Simulation summary

crystal	symmetry	method	formation energy [eV/atom]
ScGe3	Cmcm	PBEsol	-0.48